Computed values

1. diniobium nitride (P-31m), manganese diffusing by the vacancy mechanism, substitutional on the Nb site, paired with V_Nb: RPBE on r²SCAN geometries magnetic moment of Mn (in the lowest state) 2.88 μB
2. copper (Fm-3m), Mn_Cu–Ti_Cu defect pair, supercell of 108 sites, pair distance 4.40 Å, ideal sites 4.37 Å apart, 2 shared host neighbours: r²SCAN magnetic moment of Mn 3.91 μB, magnetic moment of Ti 0.12 μB
3. Ru (P63/mmc), Mn-N pair (Mn on Ru's site and interstitial N), 96-site supercell, 4.26 Å apart, sharing 1 host neighbour, N beside 6 Ru: r²SCAN (remark: the functionals find different magnetic states) magnetic moment of Mn 3.12 μB, magnetic moment of N 0.00 μB
4. hafnium (P63/mmc), interstitial manganese (Mn_i) diffusion: r²SCAN magnetic moment of Mn (at the transition state) 0 μB, relaxation volume (at the transition state) 13.6 Å³, shortest Mn-Hf distance (at the transition state) 2.18 Å